Simulation summary

[HSE06 hybrid DFT] diamond cubic Si, substitutional Au dopant paired with a substitutional Se dopant, charge +2, spin 1/2, about Cs symmetry, nucleus: Se with 3 Si at 2.43 Å and 1 Au at 2.71 Å, part of the defect, 4.18 Å from the atom with the most spin (remark: the isotropic part lacks core polarization; in a test radical the isotropic part was over 25% off the all-electron value): isotropic ⁷⁷Se hyperfine coupling constant = -16.7 MHz, anisotropic ⁷⁷Se hyperfine coupling constant b (A∥ = a + 2b) = 3.19 MHz